When a neutral missing tungsten atom in WMoO6 (space group P4mm) (32-atom supercell at -1.6% (001) epitaxial strain) is calculated with DFT-PBEsol, the calculated largest energy gap near the Fermi level is 1.676 eV and the calculated energy gap between occupied and unoccupied states is 0.000 eV.
When phosphorus incorporated on the oxygen sublattice (3-fold site) in HfO2 (space group Pca21) (1-in-16 replacement) is calculated with PBE+rVV10L, the calculated largest energy gap near the Fermi level is 1.781 eV and the calculated energy gap between occupied and unoccupied states is 0.594 eV. Measurements on undoped HfO2 (phase not stated) find a band gap of 5.8 eV (approximate value).
When a neutral missing barium atom in orthorhombic BaCl2 (space group Pnma) (24 atoms per supercell) is calculated with DFT (LDA) (remark: doubtful: the moment doesn't fit the electron count, so bands are partly filled on this k-mesh), the calculated largest energy gap near the Fermi level is 4.925 eV and the calculated energy gap between occupied and unoccupied states is 0.000 eV.
When Mg substituting for Ag in CaAgPO4 (space group Cmcm) (1 in 4) is calculated with DFT-PBEsol, the calculated largest energy gap near the Fermi level is 1.604 eV and the calculated energy gap between occupied and unoccupied states is 0.000 eV.
When In3Al2P3As2 (space group Cm) is calculated with DFT (LDA), the calculated largest energy gap near the Fermi level is 0.785 eV and the calculated energy gap between occupied and unoccupied states is 0.785 eV.
When N substituting for O (6-fold site) in Li7TaO6 (space group R3) (16.7% N) is calculated with HSE06@PBE, the calculated largest energy gap near the Fermi level is 2.804 eV, the calculated energy gap between occupied and unoccupied states is 2.055 eV, the net spin magnetic moment per cell is 1 μ_B and the maximum spin magnetic moment on a single atom is 0.262 μ_B.
When a neutral missing indium atom (site 3 of 3) in ScInN2 (space group Amm2) (24 atoms per supercell) is calculated with HSEsol (remark: doubtful: the moment doesn't fit the electron count, so bands are partly filled on this k-mesh), the calculated largest energy gap near the Fermi level is 0.781 eV, the calculated energy gap between occupied and unoccupied states is 0.000 eV, the net spin magnetic moment per cell is 1.748 μ_B and the maximum spin magnetic moment on a single atom is 0.266 μ_B.
When KLi4NbO5 (space group P-1) is calculated with DFT-PBEsol, the calculated largest energy gap near the Fermi level is 4.029 eV and the calculated energy gap between occupied and unoccupied states is 4.029 eV.
When a neutral missing titanium atom (site 2 of 4) in Pb5HfTi4O15 (space group Cm) (25 atoms per supercell) is calculated with HSE03, the calculated largest energy gap near the Fermi level is 1.984 eV and the calculated energy gap between occupied and unoccupied states is 1.984 eV.
When Cu substituting for Mg in Mg2SiO4 (space group Fd-3m) (1 in 16) is calculated with DFT-PBE, the calculated largest energy gap near the Fermi level is 3.133 eV and the calculated energy gap between occupied and unoccupied states is 0.000 eV. Experiment gives undoped Mg2SiO4 (forsterite, Pnma) a band gap of 8.7 eV (300 K, normal-incidence specular reflectance).
We ran RPBE on GeSi5 (space group I-4m2) and found that its calculated largest energy gap near the Fermi level is 0.599 eV and its calculated energy gap between occupied and unoccupied states is 0.599 eV.
When lithium incorporated on the magnesium sublattice (site 3 of 3) in Mg3ZnO4 (space group Pmm2) (+0.75% biaxial strain in the (010) plane ({0001} of the parent hexagonal lattice), 16.7% Li doping) is calculated with DFT-r2SCAN, the calculated largest energy gap near the Fermi level is 2.999 eV and the calculated energy gap between occupied and unoccupied states is 0.000 eV.
We ran HSE06@PBE on Ge3Si3N8 (space group R3) and found that its calculated largest energy gap near the Fermi level is 4.612 eV and its calculated energy gap between occupied and unoccupied states is 4.612 eV.
We ran DFT-r2SCAN on Zr substituting for Nb in rhombohedral KNbO3 (space group R3m) (1 in 7) and found that its calculated largest energy gap near the Fermi level is 2.574 eV and its calculated energy gap between occupied and unoccupied states is 0.000 eV.
We ran HSE06@PBE on a neutral missing aluminum atom in GaAlN2 (space group P3m1) (36 atoms per supercell) and found that its calculated largest energy gap near the Fermi level is 2.219 eV, its calculated energy gap between occupied and unoccupied states is 0.630 eV, its net spin magnetic moment per cell is 3 μ_B and its maximum spin magnetic moment on a single atom is 0.236 μ_B.
We ran DFT-HSE06 on a neutral missing oxygen atom in rutile SnO2 (24 atoms per supercell) and found that its calculated largest energy gap near the Fermi level is 1.643 eV and its calculated energy gap between occupied and unoccupied states is 1.643 eV. Experimentally, undoped SnO2 (P42/mnm) has a band gap of 3.6 eV (bulk).
We ran DFT-PBEsol on a neutral Al vacancy (site 2 of 4) in Ga4Al4P7As (space group P3m1) (48-atom cell) and found that its calculated largest energy gap near the Fermi level is 0.851 eV and its calculated energy gap between occupied and unoccupied states is 0.000 eV.
We ran DFT-PBEsol on a neutral missing cadmium atom (site 1 of 2) in Cd2TiSnO6 (space group R3) (40 atoms per supercell) and found that its calculated largest energy gap near the Fermi level is 2.267 eV and its calculated energy gap between occupied and unoccupied states is 0.000 eV.
When a neutral Mo-on-W antisite (site 3 of 3) in W3MoO12 (space group P4) (32-atom cell) is calculated with HSE06@PBE, the calculated largest energy gap near the Fermi level is 2.357 eV and the calculated energy gap between occupied and unoccupied states is 2.357 eV.
When an atomically thin sheet of Bi2InSbTe6 is calculated with HSE03, the calculated largest energy gap near the Fermi level is 0.683 eV and the calculated energy gap between occupied and unoccupied states is 0.683 eV.
We ran DFT-HSE06 on fluorine incorporated on the oxygen sublattice (site 1 of 4) in Li2SrNb2O7 (space group Cmcm) (1-in-14 replacement) and found that its calculated largest energy gap near the Fermi level is 2.681 eV and its calculated energy gap between occupied and unoccupied states is 0.000 eV.
We ran revPBE+D3 on a neutral missing silicon atom (site 2 of 2) in SnSi3O8 (space group C2) (24 atoms per supercell) and found that its calculated largest energy gap near the Fermi level is 2.251 eV and its calculated energy gap between occupied and unoccupied states is 0.895 eV.
We ran PBEsol0 on Al2AsSb (space group R3m) and found that its calculated largest energy gap near the Fermi level is 1.809 eV and its calculated energy gap between occupied and unoccupied states is 1.809 eV.
When a neutral I vacancy in Mg2AlN2I (space group I-4m2) (30-atom cell) is calculated with HSE03 (remark: doubtful), the calculated largest energy gap near the Fermi level is 0.851 eV.